With r²SCAN+rVV10, we obtain for the TiN(100) (Fm-3m)/K2PtCl6(100) (Fm-3m) interface a minimum distance across the interface d_min of 2.28 Å and an interface dipole of -1.16 eV.